First-principles data

When tricarbonyl(cycloheptatriene)molybdenum adsorbed on amorphous SiO2 with 4.1 OH/nm² (1.45 nm² cell) is calculated with r²SCAN+rVV10 (remark: one patch of a glass that a learned potential made; the slab has a lower form), the Δμ_z of the cell on adsorption, with z along the outward normal and positive meaning positive end outward is 0.48 e Å, the ZPVE contribution to the adsorption energy is 0.06 eV and the harmonic adsorption entropy at 250 °C and 1 bar is -215 J/(mol K).
When bis(acetylacetonato)dicarbonylruthenium adsorbed on clean (110) facet of W (1.48 nm² cell) is calculated with r²SCAN+rVV10 (remark: crowded by its periodic images; the adsorbed molecule has a nearly broken bond), the Δμ_z of the cell on adsorption, with z along the outward normal and positive meaning positive end outward is 1.06 e Å, the Φ(with adsorbate) − Φ(without adsorbate) is -1.29 eV, the ZPVE contribution to the adsorption energy is -0.24 eV and the harmonic adsorption entropy at 250 °C and 1 bar is -284 J/(mol K).
We ran r²SCAN+rVV10 on trimethylindium adsorbed on amorphous Al2O3 with 7.2 OH/nm² (1.11 nm² cell) (remark: includes a surface proton's move; one patch of a glass that a learned potential made; the slab has a lower form) and found that its Δμ_z of the cell on adsorption, with z along the outward normal and positive meaning positive end outward is -0.25 e Å, its ZPVE contribution to the adsorption energy is 0.08 eV and its harmonic adsorption entropy at 250 °C and 1 bar is -191 J/(mol K).
When bis(ethylcyclopentadienyl)ruthenium adsorbed on beta-Si3N4 (0001) with 6.0 OH and 6.0 NH groups per nm² (1.50 nm² cell) is calculated with r²SCAN+rVV10 (remark: the slab has a lower form), the Δμ_z of the cell on adsorption, with z along the outward normal and positive meaning positive end outward is 0.53 e Å, the ZPVE contribution to the adsorption energy is 0.04 eV and the harmonic adsorption entropy at 250 °C and 1 bar is -189 J/(mol K).
When H2 adsorbed on amorphous HfO2 surface with 6.7 OH groups per nm² following the reaction MoOCl4 → MoOCl3* + Cl* (1.19 nm² cell) is calculated with r²SCAN+rVV10 (remark: one patch of a glass that a learned potential made; the precursor's own reaction is doubtful; the reference surface relaxed to a lower form), the Δμ_z of the cell on adsorption, with z along the outward normal and positive meaning positive end outward is 0.01 e Å, the ZPVE contribution to the adsorption energy is 0.02 eV and the harmonic adsorption entropy at 250 °C and 1 bar is -44 J/(mol K).
We ran r²SCAN+rVV10 on MoO2Br2 adsorbed on clean (110) facet of Mo (1.12 nm² cell) (remark: the adsorbed molecule has a nearly broken bond) and found that its Δμ_z of the cell on adsorption, with z along the outward normal and positive meaning positive end outward is 0.16 e Å, its Φ(with adsorbate) − Φ(without adsorbate) is -0.31 eV, its ZPVE contribution to the adsorption energy is -0.02 eV and its harmonic adsorption entropy at 250 °C and 1 bar is -199 J/(mol K).
We ran r²SCAN+rVV10 on H2 adsorbed on a full inhibitor layer of ethanol (bound by EtOH → C2H5O* + ½ H2; 5.7 per nm²) on clean (0001) facet of Ru (1.57 nm² cell) (remark: includes a rearrangement of the surface; the adsorbed molecule has a nearly broken bond) and found that its Δμ_z of the cell on adsorption, with z along the outward normal and positive meaning positive end outward is 0.00 e Å, its Φ(with adsorbate) − Φ(without adsorbate) is 0.00 eV, its ZPVE contribution to the adsorption energy is 0.08 eV and its harmonic adsorption entropy at 250 °C and 1 bar is -113 J/(mol K).
We ran r²SCAN+rVV10 on tetrakis(dimethylamido)titanium adsorbed on amorphous TiO2 with 4.1 OH/nm² (1.46 nm² cell) (remark: one patch of a glass that a learned potential made) and found that its Δμ_z of the cell on adsorption, with z along the outward normal and positive meaning positive end outward is 0.93 e Å, its ZPVE contribution to the adsorption energy is 0.25 eV and its harmonic adsorption entropy at 250 °C and 1 bar is -313 J/(mol K).
We ran r²SCAN+rVV10 on tricarbonyl(cycloheptatriene)molybdenum adsorbed on Cu2O(100) with 5.6 bridging OH per 100 Å² (model for the native oxide on copper) (1.43 nm² cell) and found that its Δμ_z of the cell on adsorption, with z along the outward normal and positive meaning positive end outward is 0.28 e Å, its ZPVE contribution to the adsorption energy is 0.02 eV and its harmonic adsorption entropy at 250 °C and 1 bar is -192 J/(mol K).
When acetic acid adsorbed on amorphous Ta2O5 with 4.7 OH/nm² (1.27 nm² cell) is calculated with r²SCAN+rVV10 (remark: one patch of a glass that a learned potential made; the slab has a lower form), the Δμ_z of the cell on adsorption, with z along the outward normal and positive meaning positive end outward is -0.13 e Å, the ZPVE contribution to the adsorption energy is 0.02 eV and the harmonic adsorption entropy at 250 °C and 1 bar is -189 J/(mol K).
We ran r²SCAN+rVV10 on acetylacetone (enol) adsorbed on bare C54-TiSi2(001) (1.57 nm² cell) (remark: the slab has a lower form) and found that its Δμ_z of the cell on adsorption, with z along the outward normal and positive meaning positive end outward is 0.40 e Å, its Φ(with adsorbate) − Φ(without adsorbate) is -0.47 eV, its ZPVE contribution to the adsorption energy is 0.00 eV and its harmonic adsorption entropy at 250 °C and 1 bar is -204 J/(mol K).
We ran r²SCAN+rVV10 on Hf(NO3)4 adsorbed on TiN(111) capped by 1 ML O in the next-layer N positions, with one in three O bearing H (0.93 nm² cell) (remark: includes a rearrangement of the surface) and found that its Δμ_z of the cell on adsorption, with z along the outward normal and positive meaning positive end outward is -0.97 e Å, its Φ(with adsorbate) − Φ(without adsorbate) is 1.88 eV, its ZPVE contribution to the adsorption energy is 0.00 eV and its harmonic adsorption entropy at 250 °C and 1 bar is -238 J/(mol K).
We ran r²SCAN+rVV10 on H2 adsorbed on bare cubic TaN(100), distorted (1.54 nm² cell) (remark: a structure isn't fully relaxed; the ideal slab's distortion is peculiar to this cell) and found that its Δμ_z of the cell on adsorption, with z along the outward normal and positive meaning positive end outward is 0.14 e Å, its Φ(with adsorbate) − Φ(without adsorbate) is -0.12 eV, its ZPVE contribution to the adsorption energy is 0.12 eV and its harmonic adsorption entropy at 250 °C and 1 bar is -103 J/(mol K).
We ran r²SCAN+rVV10 on tricarbonyl(trimethylenemethane)ruthenium adsorbed on amorphous Si2N2O surface model with NH2, OH and NH groups at respective areal densities of 1.7, 3.4 and 3.4 nm⁻² (1.18 nm² cell) (remark: one patch of a glass that a learned potential made; the slab has a lower form) and found that its Δμ_z of the cell on adsorption, with z along the outward normal and positive meaning positive end outward is -0.02 e Å, its ZPVE contribution to the adsorption energy is 0.02 eV and its harmonic adsorption entropy at 250 °C and 1 bar is -177 J/(mol K).
When aniline adsorbed on bare Rh(111) (0.99 nm² cell) is calculated with r²SCAN+rVV10 (remark: r2SCAN+rVV10's magnetism here may be an artefact), the Δμ_z of the cell on adsorption, with z along the outward normal and positive meaning positive end outward is 0.83 e Å, the Φ(with adsorbate) − Φ(without adsorbate) is -1.53 eV, the ZPVE contribution to the adsorption energy is -0.02 eV and the harmonic adsorption entropy at 250 °C and 1 bar is -224 J/(mol K).
When H2 adsorbed on amorphous MoO3 with 4.1 OH per nm² (a model of molybdenum's native oxide), carrying the product of Mo(CO)6 → Mo(CO)5* + CO (1.46 nm² cell) is calculated with r²SCAN+rVV10 (remark: one patch of a glass that a learned potential made; the precursor's own reaction is doubtful), the Δμ_z of the cell on adsorption, with z along the outward normal and positive meaning positive end outward is 0.01 e Å, the ZPVE contribution to the adsorption energy is 0.07 eV and the harmonic adsorption entropy at 250 °C and 1 bar is -83 J/(mol K).
We ran r²SCAN+rVV10 on MoO2Cl2 adsorbed on AlN(0001) surface terminated by NH2 on three quarters of the top Al and by NH3 on the remaining quarter (1.00 nm² cell) (remark: includes a surface proton's move; the polar slab has an unscreened field) and found that its Δμ_z of the cell on adsorption, with z along the outward normal and positive meaning positive end outward is -1.58 e Å, its ZPVE contribution to the adsorption energy is 0.07 eV and its harmonic adsorption entropy at 250 °C and 1 bar is -216 J/(mol K).
When WCl5 adsorbed on clean (111) facet of Cu (0.88 nm² cell) is calculated with r²SCAN+rVV10, the Δμ_z of the cell on adsorption, with z along the outward normal and positive meaning positive end outward is -0.36 e Å, the Φ(with adsorbate) − Φ(without adsorbate) is 0.78 eV, the ZPVE contribution to the adsorption energy is 0.00 eV and the harmonic adsorption entropy at 250 °C and 1 bar is -187 J/(mol K).
When MoCl5 adsorbed on bare Co(0001) (0.84 nm² cell) is calculated with r²SCAN+rVV10 (remark: the adsorbed molecule has a nearly broken bond), the Δμ_z of the cell on adsorption, with z along the outward normal and positive meaning positive end outward is -0.36 e Å, the Φ(with adsorbate) − Φ(without adsorbate) is 0.79 eV, the ZPVE contribution to the adsorption energy is 0.00 eV and the harmonic adsorption entropy at 250 °C and 1 bar is -182 J/(mol K).
We ran r²SCAN+rVV10 on SiH4 adsorbed on pristine Si(100) with tilted dimers in a p(2×2) arrangement (1.18 nm² cell) and found that its Δμ_z of the cell on adsorption, with z along the outward normal and positive meaning positive end outward is 0.26 e Å, its ZPVE contribution to the adsorption energy is 0.04 eV and its harmonic adsorption entropy at 250 °C and 1 bar is -123 J/(mol K).
We ran r²SCAN+rVV10 on tetrakis(dimethylamido)hafnium adsorbed on bare WC(0001), ending in W (0.88 nm² cell) and found that its Δμ_z of the cell on adsorption, with z along the outward normal and positive meaning positive end outward is 0.95 e Å, its Φ(with adsorbate) − Φ(without adsorbate) is -1.96 eV, its ZPVE contribution to the adsorption energy is 0.04 eV and its harmonic adsorption entropy at 250 °C and 1 bar is -312 J/(mol K).